- InNb2O4F2 (I41/amd, No. 141), start: r²SCAN: G0W0@r2SCAN G0W0 quasiparticle weight at the Fermi level (r2SCAN starting point) 0.55, G0W0 band narrowing at the Fermi level (r2SCAN starting point) 3 %, G0W0 occupied bandwidth (r2SCAN starting point) 0.71 eV
- ordered Hf0.5Zr0.5 (P-6m2, No. 187), start: r²SCAN: G0W0@r2SCAN G0W0 quasiparticle weight at the Fermi level (r2SCAN starting point) 0.69, G0W0 band narrowing at the Fermi level (r2SCAN starting point) 5 %, G0W0 occupied bandwidth (r2SCAN starting point) 6.77 eV
- Ta2O3F3 (I213, No. 199), start: r²SCAN: G0W0@r2SCAN G0W0 quasiparticle weight at the Fermi level (r2SCAN starting point) 0.56, G0W0 band narrowing at the Fermi level (r2SCAN starting point) 4 %, G0W0 occupied bandwidth (r2SCAN starting point) 0.40 eV